DFT results

crystal & symmetry & system & functional & remark & result & expt. \\
\hline
GaAl3Y4O12 & P-1 & - & HSE06+BSE & - & real part of the complex refractive index at 589 nm with excitonic effects 2.039 & - \\
Rb2KIrCl6 & I4/m & - & HSE06 hybrid DFT & - & calculated bandgap energy 3.60 eV & - \\
Pt5Ti & Cmmm & - & DFT (PBEsol) & without LO-TO splitting & highest optical phonon frequency at Γ 235 1/cm & - \\
VMoSi4 & C2/m & - & DFT (PBEsol) & - & density of electronic states g(E) within roughly 0.2 eV on either side of the Fermi level 0.352 states/eV per atom; Voigt–Reuss–Hill shear modulus 160.9 GPa; Young's modulus (Voigt–Reuss–Hill average) 381.2 GPa; polarization-averaged intraband plasma energy 3.555 eV; ρ_0λ averaged over transport directions 16.92 10⁻¹⁶ Ω m²; ν_VRH 0.185 & - \\
AgK2OI & P4/mmm & using the K2NaOI cell parameters & HSE12s & - & calculated bandgap energy 2.15 eV & - \\
AgTlSe & Pnma & -1.6% biaxial strain in the (010) plane & HSE06 hybrid DFT & - & calculated E_g (direct) 1.178 eV; E(ε) − E(0) 1.833 meV per atom; direction-averaged in-plane stress σ_ip (positive for tension) -0.752 GPa & - \\
Ir7Co & Fm-3m & - & PET-OMat-S (machine-learned potential) & - & heat of formation 0.02 eV per atom & - \\
MgSO4 & Pmn21 & - & r2SCAN meta-GGA & - & calculated density 3.148 g/cc; average nearest-neighbor distance 1.566 Å; unit-cell parameter a 5.883 Å; lattice parameter b 4.686 Å; cell parameter along the c axis 4.606 Å; shortest Mg nearest-neighbor distance 2.049 Å & MgSO4 (orthorhombic): density = 2.93 g/cm³ \\
TiNiGa & P-62m & - & HSE06 hybrid DFT & doubtful: it includes the strain energy of another functional's geometry & heat of formation -0.58 eV per atom & - \\
ordered Hf0.5Ti0.5Mo & P4/mmm & - & PET-OMAD-S (machine-learned potential) & - & compression modulus 154 GPa & - \\
B19′ TiNi & - & applied [100]–[010] shear of +3.6% & MEAM (force field) & doubtful: it relaxed to a cell whose proportions differ from the given one's by over 8%; without LO-TO splitting & highest optical phonon frequency at Γ 314 1/cm & - \\
Al2SeS & P2/m & - & HSE06 hybrid DFT & - & average distance from the Al site to its 4 nearest neighbors 2.424 Å & - \\